formula & symmetry & system & functional & average DOS within approximately ±0.4 eV of the Fermi level [states/eV per atom] \\
\hline
Sc5Ga2Si (scandium gallium silicide) & Fmmm & Ga_Si^0 center, 32-atom cell & r2SCAN+D3(BJ)-ATM & 0.948 \\
Cs2NbClI5 & I4mm & neutral I vacancy (site 1 of 2), 36-atom cell & HSE & 0.323 \\